Calculated properties

Sr₃CaAl₈ (P3m1), La_Sr (next to 12 Al and 4 Sr), 1 out of 9 | mBEEF | DOS near EF (about ±0.4 eV): 0.458 states/eV per atom
PuCo₂Si₂ (Fmmm) | PBEsol | DOS near EF (about ±0.4 eV): 1.724 states/eV per atom | maximum local spin moment: 4.626 μB
WPt3Cu2 (P4/mmm), (110) surface, 5.9 Å film | r²SCAN | surface energy: 2.3 J m⁻²
Pd₂AuSn₄ (C2/m) | LDA | theoretical band gap: 0.0 eV
Co₂HfSi₂ (I4/mmm), Y_Hf, 1 out of 5 | PBEsol | ΔE_sub: -0.2 eV
CaFeSbO₅ (C2/c), Vac_Ca⁰, periodic cell with 32 atoms | PBEsol+DMFT | largest long-lived d-shell local moment in the paramagnetic state: 4.613 μB | max. instantaneous d moment: 4.649 μB
HfZrN₂O (I4mm), Vac_O⁰, relative to the pure elements, supercell of 25 atoms | HSE06 (remark: doubtful: it includes the strain energy of another functional's geometry) | defect formation energy: 6.7 eV
wolframite-type ScTaO4 (P2/c), Pt substituting for Sc, 25% Pt | r2SCAN+D3(BJ)-ATM | net spin magnetic moment per cell: 1 μB | maximum local spin moment: 0.564 μB
Al7P4As3 (Cm), neutral As-on-Al antisite (site 2 of 7), 42-atom cell, from the pure elements | PBEsol | defect formation energy: 2.5 eV
Sc₅Ge₃ (P6₃/mcm) | r²SCAN | lattice parameter a: 7.936 Å | lattice parameter c: 5.902 Å [measured: a = 7.94, c = 5.88 Å (hexagonal)]
Pb₄SnSTe₄ (Cm), (010) slab, film 6.9 angstroms in thickness | r²SCAN | electron affinity: 4.0 eV
Hf6Co4SiGe5 (Cm) | SevenNet-0 (machine-learned potential) | heat of formation: -0.7 eV/atom